Simulation summary

We ran GFN1-xTB (tight binding) on ZnBe4Se5 (space group I-4m2, #119) and found that its frequency of the lowest Γ-point optical mode (negative values denote imaginary frequencies) is 72.96 cm-1.
When RhLi2Cs2O4 (space group Immm, #71) (under biaxial strain of +3% in the (001) plane) is calculated with SCAN+rVV10, the net spin moment is 0.11 μB/atom.
When Ag2Ni (space group P-3m1) is calculated with PET-OMat-S (machine-learned potential), the ΔEf is 0.19 eV atom⁻¹.
When CoNi3 (space group P6_3/mmc, #194) (under biaxial strain of +2.4% in the (0001) plane) is calculated with PBEsol, the lattice strain perpendicular to the (0001) planes is -1.670 %.
When CdK2 (space group P6/mmm, #191) (lattice fixed to that of K2Ag) is calculated with r2SCAN+SOC (remark: doubtful), the electronic density of states near the Fermi level (within about 0.2 eV) is 0.749 states/eV per atom and the average Fermi velocity is 4.891 10⁵ m/s.
When Ti2TaAl (space group P4/mmm) is calculated with WC, the cell volume per atom is 16.6 Å^3/atom.
When Ni8Pt2Co (space group C2/m, #12) is calculated with rMS-RPBEl, the net spin moment is 0.74 μB/atom.
We ran LDA on YScN2 (space group C2) and found that its ΔEf is -2.40 eV atom⁻¹.
When Mo2NbC2 (space group R-3m, #166) is calculated with PBEsol, the ΔEf is -0.32 eV atom⁻¹.
We ran PET-OMat-S (machine-learned potential) on Mn4Hg3S3Te4 (space group R3m, #160) and found that its bulk elastic modulus is 39 GPa.
When Ba2AuS2Br (space group R-3m) is calculated with BEEF-vdW, the conduction-band effective mass is 0.66 mₑ.
We ran PBEsol on U2RbKO6 (space group Fm-3m, #225) (ε_[111] = +1%, uniaxial) and found that its cell volume per atom is 15.9 Å^3/atom.
We ran r2SCAN on PdPt6Fe5 (space group Cmmm, #65) (spin-restricted) and found that its electronic density of states near the Fermi level (within about 0.4 eV) is 1.712 states/eV per atom.
When MgSn3N4 (space group Pm-3m) is calculated with vdW-DF-cx, the cell volume per atom is 13.2 Å^3/atom.
We ran r2SCAN on Ge7S5Se2 (space group C2/m, #12) and found that its ΔEf is -0.14 eV atom⁻¹.
We ran r2SCAN on NiMnCsCl6 (space group P312, #149) (remark: doubtful: it includes the strain energy of another functional's geometry) and found that its ΔEf is -1.43 eV atom⁻¹.